DFT results

Ru substituting for Si in SiC2N4 (Pn-3m) (1 in 8) was studied in DD-RSH-CAM, where its calculated E$_{gap}$ (HOMO-LUMO) equals 4.761 eV.
Within HSE12s, a neutral Zr-on-Sr antisite (Zr$_{Sr}$) in SnZrSr$_2$O$_6$ (C2/m, No. 12) (30-atom cell) is found to have a calculated max. energy gap near E$_F$ of 2.879 eV and a calculated E$_{gap}$ (HOMO-LUMO) of 2.552 eV.
Within PET-OMat-S (machine-learned potential), a neutral vacant In site (Va$_{In}$) in ordered In$_{0.25}$Ga$_{0.5}$Al$_{0.25}$As (C2/m, No. 12) (32-atom cell, from the pure elements) is found to have a defect formation enthalpy ΔH$_f$ of 0.91 eV.
Within r2SCAN+D3(BJ), the ordered Hf$_{0.8}$Ti$_{0.2}$N(1 1 0) surface (I4/m, No. 87) (10.0 Å film) is found to have a surface energy of 2.85 J m⁻².
Au$_2$Ni$_3$CoMn$_2$N (Fmm2, No. 42) was studied in SevenNet-l3i5 (machine-learned potential) (remark: doubtful: it relaxed to a cell whose proportions differ from the given one's by over 8%), where its bulk elastic modulus equals 129 GPa.
A S-for-Cl substitution (S$_{Cl}$) (site 2 of 4) in ordered Ga$_{0.5}$Al$_{0.5}$Cl$_2$ (P2$_1$/c, No. 14) (1 in 16) was studied in rVV10 (remark: doubtful: the result may have an error that comes from the set-up or the analysis), where its largest local magnetic moment (spin contribution) equals 0.224 μ_B.
Hf2Zr2C3 (P-1) was studied in HSE06 hybrid DFT (remark: doubtful: it includes the strain energy of another functional's geometry), where its E$_{form}$ equals -0.96 eV/atom.
Pt$_4$Ta$_3$ (I4/mmm, No. 139) was studied in optPBE-vdW, where its D(E) averaged from about 0.2 eV below to about 0.2 eV above E$_F$ equals 0.487 states/eV per atom.
A Ga-for-Si substitution (Ga$_{Si}$) (site 2 of 2) in Mn$_4$ZrCaSi$_4$ (P4/mmm, No. 123) (1 in 16) was studied in r2SCAN meta-GGA, where its D(E) averaged from about 0.4 eV below to about 0.4 eV above E$_F$ equals 0.485 states/eV per atom, its total magnetic moment per cell equals 37.5 μ_B and its largest local magnetic moment (spin contribution) equals 2.708 μ_B.
Within PET-OMat-S+D3(BJ) (machine-learned potential), the perovskite CrScO$_3$(0 0 1) surface (10.0 Å film) (remark: not the ground state) is found to have a surface energy of 2.05 J m⁻².
Within r2SCAN meta-GGA, a neutral Bi-on-Ag antisite in Pd5Ag2Bi (C2/m) (32-atom cell, from the pure elements) is found to have a defect formation enthalpy ΔH$_f$ of -0.23 eV.
Within r2SCAN meta-GGA, Hf substituting for Sc (next to 2 In and 10 Sc) in Sc7In (Fm-3m) (1 in 28) (remark: doubtful: the average over energy may be far from the value at the Fermi level itself, and can even change the other way) is found to have a D(E) averaged from about 0.4 eV below to about 0.4 eV above E$_F$ of 1.364 states/eV per atom.